Computed values

PBEsol ΔSCF on r2SCAN+rVV10 geometries predicts that a surface Mo atom (bonded to 10 Mo, and to Cl and Al of the adsorbate; 0.1 Å above the adsorbate-free surface's top heavy atom) beside intact adsorbed AlMeCl2 on Mo(110) (clean surface) (adsorbed at a surface density of 0.89 × 10¹⁴ per cm²) (remark: its lab check passed, but had no case like this; at best metastable, as a reacted form is lower) has a Mo 3d5/2 core-level binding energy (CLBE, Fermi-level reference, aligned to one measured peak) of 227.88 eV and a molybdenum 3d5/2 core-electron binding energy shift (ΔCEBE) from the same level in the substrate of -0.02 eV.